According to r²SCAN+rVV10, SrYCuTe₂Se [Cmcm] has a root-mean-square displacement of strontium atoms along a at 298 K of 0.097 Å, a Sr rms displacement from equilibrium along b, ⟨u_b²⟩^(1/2), at 298 K of 0.113 Å, a r.m.s. amplitude of thermal vibration of Sr along the c-axis at T = 298 K of 0.126 Å, a root-mean-square displacement of yttrium atoms along a at 298 K of 0.089 Å, an Y rms displacement from equilibrium along b, ⟨u_b²⟩^(1/2), at 298 K of 0.098 Å and a r.m.s. amplitude of thermal vibration of Y along the c-axis at T = 298 K of 0.092 Å. At the HSE06+SOC level, hole-type charge carriers in magnesium pyrosulfate (MgS₂O₇) [P-1] (remark: The holes are so heavy that they may hop rather than move in bands, which the calculation assumes) shows a thermopower at 600 K for a doping level of 1e+18 cm⁻³ of 779 uV/K, a thermopower at 600 K for a doping level of 1e+19 cm⁻³ of 580 uV/K, a thermopower at 600 K for a doping level of 1e+20 cm⁻³ of 381 uV/K and a thermopower at 600 K for a doping level of 1e+21 cm⁻³ of 178 uV/K. According to r2SCAN, LaV₃O₉ [C222₁] has a single-crystal elastic constant C44 of 8.1 GPa, a single-crystal elastic constant C55 of 13.0 GPa and a single-crystal elastic constant C66 of 23.1 GPa. At the r²SCAN+SOC level, conduction-band electrons in BGGSe (BaGa₂GeSe₆) [P1] shows a thermopower at 900 K for a doping level of 1e+18 cm⁻³ of -716 uV/K, a thermopower at 900 K for a doping level of 1e+19 cm⁻³ of -518 uV/K, a thermopower at 900 K for a doping level of 1e+20 cm⁻³ of -320 uV/K and a thermopower at 900 K for a doping level of 1e+21 cm⁻³ of -125 uV/K.